{"compound": "monoclinic CH4 (methane)", "space_group": "C2/c, No. 15", "system": "pressurized to 8 GPa", "method": "r2SCAN+rVV10", "lowest Γ-point phonon frequency excluding acoustic modes (imaginary reported as negative) [cm⁻¹]": 158.5}